Simulation summary

Formula	System	Method	Remark	E_vac − E_VBM averaged over both surfaces [eV]	Eea averaged over the two sides [eV]	Theoretical energy band gap (counting any surface states) [eV]
slab model of the monoclinic HfO2 (011) surface (P21/c, free-standing, 4 cation layers)	uncovered surfaces	HSE06 on r2SCAN+rVV10 geometries	not checked against measurements; the k-mesh can miss a band edge	7.16	1.69	5.47
free-standing (001) slab of tetragonal (P42/nmc) Hf0.5Zr0.5O2 with 6 cation layers	indexed with a = 3.6 Å, b = 3.6 Å, c = 5.2 Å, alternating Hf/Zr planes, (2×1) surface cell, unpassivated	r2SCAN+rVV10	not checked against measurements; it may have no barrier to the lower form; only metastable; the k-mesh can miss a band edge	7.61	3.54	4.07
a free-standing (110) film of 2 cation layers cut from non-polar orthorhombic (Pbcn) ZrO2	indexed on a 5.0 × 5.6 × 5.2 Å cell, bare, held to its symmetry	HSE06 on r2SCAN+rVV10 geometries	not checked against measurements; the Pbcn crystal isn't quite a minimum; keeps its phase only while its symmetry is held; the k-mesh can miss a band edge	7.39	1.74	5.64